crystal & space group & system & method & remark & result \\
\hline
TaMo$_3$S$_8$ & Imm2 & uniaxial strain ∥ [010]: +1%, transverse dimensions constant & PBE+D3(BJ) & - & mean density of states in a window of roughly ±0.4 eV centred on E$_F$ 0.231 states/eV per atom; ΔE vs. the undeformed cell 0.224 meV per atom; σ$_{uniaxial}$ (tensile > 0) 0.650 GPa \\
MoSeO$_4$ & P2/m & at a pressure of 2.5 GPa & DFT-PBEsol & - & mean density of states in a window of roughly ±0.4 eV centred on E$_F$ 0.401 states/eV per atom; max. atomic spin moment m$_s$ 0.955 μB \\
WFe & Cmmm & -1.2% (001) biaxial strain & DFT-r2SCAN & - & mean density of states in a window of roughly ±0.4 eV centred on E$_F$ 0.642 states/eV per atom; max. atomic spin moment m$_s$ 2.391 μB \\
Nb$_2$S$_2$TeSe & R3m & - & DFT (LDA) & - & mean density of states in a window of roughly ±0.4 eV centred on E$_F$ 0.753 states/eV per atom \\
Hf$_2$TiN$_3$ & P2/m & - & DFT-PBEsol & - & mean density of states in a window of roughly ±0.4 eV centred on E$_F$ 0.362 states/eV per atom \\
RbC$_8$ & Fddd & - & PBE+D3(BJ) & doubtful & mean density of states in a window of roughly ±0.4 eV centred on E$_F$ 0.182 states/eV per atom \\
Hf$_2$Ta$_3$WC$_6$ & Cm & +2% (001) biaxial strain & DFT-PBE & - & mean density of states in a window of roughly ±0.4 eV centred on E$_F$ 0.316 states/eV per atom; ΔE vs. the undeformed cell 16.40 meV per atom; mean in-plane stress σ$_∥$ (positive = tensile) 11.31 GPa \\
WGeSi & Cm & - & DFT (LDA) & - & mean density of states in a window of roughly ±0.4 eV centred on E$_F$ 0.192 states/eV per atom \\